DFT results

1. LaNi2O4 (space group I41/a), neutral O vacancy, 28-atom cell: HSE06 theoretical largest energy gap near the Fermi level 1.380 eV, theoretical energy of the lowest unoccupied state relative to the highest occupied state 1.380 eV, total magnetization of the cell 4 μB, largest on-site spin moment 1.553 μB